- orthorhombic SrAg10Al2 [Fmmm], pair: Ag Al: PET-MAD, in a cluster expansion on structures that the potential relaxed and DFT didn't ordering energy by a learned potential's cluster expansion 24 meV per atom